a-SiO₂ after densification, one CO2 molecule, at one cell's bottleneck, in a ring of 8 Si and 8 O atoms, centred 1.85 Å from the nearest atom of the undisturbed glass, closest contact C to O 2.39 Å by r2SCAN+rVV10 (remark: not checked against measurements; the glass is a bond-switching model) => permeation energy barrier ΔE_perm (top of the easiest pathway through the glass, with the free gas as zero) 2.02 eV, overall diffusion barrier along the optimal minimum-energy path (MEP) through the glass, referenced to the lowest-energy site 2.13 eV, zero-point energy correction to the permeation barrier 0.06 eV
amorphous porous organosilicate (SiCOH) with a 2:3 molar ratio of methyl groups to silicon (Si₂₇C₁₈O₄₅H₅₄ structural model), one Ar atom by rev-vdW-DF2 on r2SCAN+rVV10 geometries (remark: not checked against measurements; the glass is a bond-switching model; in some cells the top is approximate, as no saddle converged) => energy barrier for permeation from the gas phase to the highest saddle point on the most favourable path through the glass, median across 5 simulation cells -0.09 eV, median migration energy Em of 5 model cells (deepest site to the peak of the lowest-barrier path across the glass) 0.09 eV